DFT results

Sr2Sb2Te (space group I4/mmm) by r2SCAN+rVV10 → principal component of the electric field gradient at the strontium site 0.97 ×10²¹ V/m², EFG asymmetry parameter η at the Sr site 0.00, size of the Sr NMR quadrupolar coupling CQ 7.15 MHz, highest zero-field quadrupole resonance frequency of the Sr nuclei 1.19 MHz, principal component of the electric field gradient at the antimony site -47.4 ×10²¹ V/m², EFG asymmetry parameter η at the Sb site 0.00
V3Cr3Mn2 (space group Pmmm) by r2SCAN → real relative permittivity (n² − k²) at 633 nm 11, Im(ε) at 633 nm 22
La4RhSn (space group P21/m) by r2SCAN → average Bader volume per La atom 29.1 Å³, average Bader volume per Rh atom 32.1 Å³, average Bader volume per Sn atom 45.8 Å³
Y3P2Te (space group P63/mmc) by r2SCAN+rVV10 → ħω_p 3.12 eV, r.m.s. Fermi speed 6.29 ×10⁵ m/s, ρλ 32.0 ×10⁻¹⁶ Ω m², lowest plasma frequency ωp 0.53 eV, largest intraband plasma frequency 3.80 eV, ρλ product along the best axis 21.6 ×10⁻¹⁶ Ω m²
Mg7Ni2In2 (space group Immm) by r2SCAN → g(EF) 0.31 per eV per atom
Sr3Pd2Ga3 (space group Cmcm) by r2SCAN → volume-normalised absorption cross-section of a small spherical particle in water over 400–700 nm 30 μm²/μm³, volume-normalised absorption cross-section of a small spherical particle in water over 700–1350 nm 5.6 μm²/μm³
NZP-type KHf2(PO4)3 by r2SCAN → calculated smallest valence-to-conduction band separation at the same k-point 5.82 eV, calculated band gap with SOC 5.76 eV
WZ InP by r2SCAN+rVV10 → ∂Eg/∂p 83.1 meV/GPa, calculated derivative of the band gap with respect to ln V -5.86 eV, calculated dE_g^dir/d ln V -5.86 eV, hydrostatic bulk modulus 70.4 GPa; vs experiment: InP (F-43m): pressure slope of the gap = 85 meV/GPa (direct); InP (zincblende, F-43m): bulk modulus = 71.1 GPa (single crystal, 300 K, from measured elastic constants, ultrasonic wave velocities)